DFT results

a collision-limit estimate on CCSD(T)//PBE0-D3(BJ) run on gas-phase reaction InCl2(NC4H8) → InCl2 + NC4H8, NC4H8: pyrrolidino (remark: not checked against measurements) finished: log10 of an upper bound on the high-pressure rate constant in s⁻¹ (200 °C) = -6.4, log10 of an upper bound on the high-pressure rate constant in s⁻¹ (300 °C) = -1.9, log10 of an upper bound on the high-pressure rate constant in s⁻¹ (400 °C) = 1.4